Calculations on the etch step (*N)SiF3 + H(g) → *NH + SiF3(g) (H• breaking the last Si-N back bond, from the N side; once the site has reacted with 2 HF) on F/NH-terminated a-Si₃N₄ (4.3 F/nm², 4.3 NH/nm²) (at a site with one Si that starts bonded to F at 1.57, F at 1.58, F at 1.58 and N at 1.67 Å, whose 1.67 Å bond breaks, 1.16 nm² cell) with r2SCAN+rVV10 (remark: one patch of a glass that a learned potential made; one site of one small amorphous model; the surface is metastable, as it has a lower form) yield a zero-point energy term ΔZPE in the reaction barrier from the adsorbed state of 0.06 eV, a zero-point energy correction to the TS energy with respect to the isolated reactants of 0.09 eV and a ZPE correction to E_ads (before reaction) of 0.03 eV.